{"compound": "amorphous InGaZnO4 of low density (5.24 g/cm³)", "system": "In atom (bonded to 5 O; 2.79 Å from the defect) at interstitial H (charge -1; as H on metal; nearest metals In at 1.8 Å, In at 2.8 Å, Ga at 3.0 Å, Zn at 3.2 Å and In at 3.3 Å)", "method": "HSE06 on r²SCAN geometries", "remark": "such values missed their lab check, which had only other elements; a learned potential made the glass; usually not the lowest form at this charge; includes a lasting rearrangement of the glass", "¹¹⁵In quadrupole coupling C_Q (eQV_zz/h) [MHz]": 238}